We ran BLYP on Zn2SrGe2 [I4/mmm, #139] (P = 1 GPa) and found that its volume per atom is 22 Å3/atom. When PbCoH3 [Cmcm, #63] (P = 2 GPa) is calculated with rVV10, the volume per atom is 11 Å3/atom.